DFT results

Compound, Symmetry, Theory, V/N [A^3/atom]
Ba6Co6O16F, Cm, r²SCAN+U, 13.9
Sc-Ni-In compound ScNi2In, "P6_3/mmc, hexagonal", DFT-r2SCAN, 15.8
vanadium digermanide (VGe2), "I4/mmm, tetragonal", DFT-r2SCAN, 14.5
Pt-Cu-Au compound Pt2Cu3Au3, "Immm, orthorhombic", DFT-r2SCAN, 14.8